Calculated properties

Crystal & Symmetry & System & Theory & Remark & Result \\
\hline
cobalt vanadium oxide Co2V2O7 & C2/c & - & HSE06 hybrid DFT & - & computed band gap 2.91 eV \\
BaYb2NiO5 & Immm & - & PBEsol+SOC & 4f moments left out & net magnetic moment 0.16 μB per atom \\
sodium aluminum hydride Na2AlH5 & P4/mmm & +3.6% (110) biaxial strain & r²SCAN+rVV10 & - & mean electron effective mass 0.44 electron masses \\
ZnMg3CsSbAs2 & Pmm2 & - & PET-OMat-S (machine-learned potential) & - & shear modulus (Hill average) 12.96 GPa; Young's modulus (Hill average) 33.07 GPa; Poisson's ratio (Hill average) 0.276; longitudinal speed of sound in a polycrystal 3.259 km/s; transverse speed of sound in a polycrystal 1.814 km/s; elastic Debye temperature 196.7 K \\
lead technetium oxide Pb2TcO4 & I4/mmm & - & MACE-MPA-0 (machine-learned potential) & - & formation energy -1.28 eV per atom \\
Ca4N2HBr & R-3m & lattice fixed to that of Sr4N2HBr & HSE06 hybrid DFT & - & computed band gap 3.10 eV \\
F & Fmmm & under 2 GPa pressure & r²SCAN+D3(BJ) & - & mean electron effective mass 1.28 electron masses \\
calcium chromium cobalt carbide CaCrCoC2 & I-4m2 & - & PET-OMat-S (machine-learned potential) & - & elastic constant C44 19.89 GPa; Poisson's ratio (Hill average) 0.285; longitudinal speed of sound in a polycrystal 6.097 km/s; transverse speed of sound in a polycrystal 3.345 km/s; elastic Debye temperature 478.4 K \\
Lu6P3As2Bi & C2/m & - & PET-OMat-S (machine-learned potential) & without LO-TO splitting & highest zone-center phonon frequency 290 cm⁻¹ \\
BaPbTa2O6 & P4/mmm & - & mBEEF & - & volume 13.5 Å³ per atom \\
ScNb4Fe5 intermetallic & P4/mmm & - & GGA-PBEsol & - & volume 14.0 Å³ per atom \\
barium iron tantalum oxide Ba2FeTaO6 & P4/mmm & -1.6% (001) biaxial strain & DFT-LDA & not the ground state & density of states within about 0.2 eV of the Fermi level 0.231 states/eV per atom; spin polarisation near the Fermi level -51.32 %; largest spin moment on one atom 3.172 μB \\
CdGeTe & P3m1 & - & r²SCAN+rVV10 & - & density 6.804 g/cm³; mean distance to the nearest neighbour 2.877 Å; lattice constant a 4.037 Å; lattice constant c 5.407 Å; mean distance from the Cd site to its 6 nearest neighbours 2.989 Å \\
Rb2MgIBr3 & Immm & - & evGW0@PBEsol & - & computed smallest direct gap 6.088 eV \\
CsHgZn3As3 & Pmm2 & - & OFR2 & - & computed band gap 0.00 eV \\
Pd8Al intermetallic & I4/mmm & - & MACE-MPA-0 (machine-learned potential) & - & shear modulus (Hill average) 45.71 GPa; Young's modulus (Hill average) 124.7 GPa; elastic constant C11 236.4 GPa; elastic constant C12 88.37 GPa; elastic constant C13 136.8 GPa; elastic constant C33 174.4 GPa \\